First-principles data

formula  symmetry  system  method  remark  highest phonon wavenumber at q = 0 (without LO–TO splitting) [cm⁻¹]
Pt<sub>7</sub>In  #225  -  HISS  without LO-TO splitting  208
Co<sub>2</sub>PdNi<sub>6</sub>  #12  -  MACE-MPA-0 (machine-learned potential)  without LO-TO splitting  247
MnNiAl<sub>2</sub>  #123  -  PBEsol  without LO-TO splitting  344
Ag<sub>8</sub>Al  #12  -  PET-OMat-S (machine-learned potential)  without LO-TO splitting  173
C<sub>5</sub>H<sub>8</sub>S<sub>3</sub>  #15  -  rVV10  without LO-TO splitting  3033
Co<sub>3</sub>PdNi<sub>2</sub>  #10  -  PET-OMat-S (machine-learned potential)  without LO-TO splitting  274
ordered Cd<sub>0.25</sub>Mg<sub>0.5</sub>Zn<sub>0.25</sub>S  #156  -  PBEsol  without LO-TO splitting  382
SiCl2F3I  Cmce  -  SevenNet-l3i5+D3(BJ) (machine-learned potential)  doubtful: it relaxed to a cell whose proportions differ from the given one's by over 8%; without LO-TO splitting  975
LaScWO6  P312  -  PET-OMat-S (machine-learned potential)  without LO-TO splitting  761
K<sub>3</sub>TaSeTe<sub>3</sub>  #160  -  PET-OMat-S (machine-learned potential)  without LO-TO splitting  271
hcp copper  #194  -  PBEsol  without LO-TO splitting  262
CoPd<sub>3</sub>Pt<sub>3</sub>  #160  -  EAM (force field)  without LO-TO splitting  252
Al2GaSb2As  I4mm  -  PET-OMAD-S (machine-learned potential)  without LO-TO splitting  245
Ba<sub>4</sub>Mg<sub>3</sub>Cu  #123  -  PET-OMAD-S (machine-learned potential)  without LO-TO splitting  183
cubic Laves phase ScNi<sub>2</sub>  -  P = 5 GPa  PBEsol  without LO-TO splitting  362
NaUF6  R-3  -  PBEsol  without LO-TO splitting  593
Pd<sub>2</sub>AuAgSn<sub>4</sub>  #164  -  PBEsol  without LO-TO splitting  189
SnPtS<sub>4</sub>  #115  -  PET-OMat-S (machine-learned potential)  without LO-TO splitting  342
mercury dibromide  #36  P = 4.5 GPa  rev-vdW-DF2  without LO-TO splitting  167
ordered SnTe<sub>0.25</sub>S<sub>1.75</sub>  #156  (0001) biaxial strain, ε = +3%  MACE-MPA-0+D3(BJ) (machine-learned potential)  without LO-TO splitting  287
RbScTe2  R-3m  -  PET-OMat-S (machine-learned potential)  without LO-TO splitting  224
HgSnZnSe3  P3m1  -  PET-OMat-S (machine-learned potential)  without LO-TO splitting  159
chromium disulfide  -  2D form  r²SCAN  not the ground state; without LO-TO splitting  313
CdZn4S2Se3  R3m  -  PET-OMat-S (machine-learned potential)  without LO-TO splitting  315
InGaS<sub>2</sub>Se  #36  -  MACE-MPA-0+D3(BJ) (machine-learned potential)  without LO-TO splitting  360
SrNiPdSn<sub>2</sub>  #129  -  PET-OMat-S (machine-learned potential)  without LO-TO splitting  204
C<sub>4</sub>H<sub>5</sub>BrClN<sub>3</sub>  #2  -  r2SCAN+D3(BJ)  without LO-TO splitting  3522
MgMn<sub>2</sub>SSe<sub>2</sub>  #44  -  MACE-MPA-0 (machine-learned potential)  not the ground state; without LO-TO splitting  296
HfZrCoSi<sub>2</sub>  #119  -  LDA  without LO-TO splitting  518
Ag<sub>2</sub>CdGeS<sub>3</sub>Se  #8  -  PET-OMat-S (machine-learned potential)  without LO-TO splitting  338
Eu2PtCuAl4  Amm2  -  r²SCAN  without LO-TO splitting  341
InGa2Al3N6  P3m1  -2.25% biaxial strain in the (0001) plane  PBEsol  without LO-TO splitting  849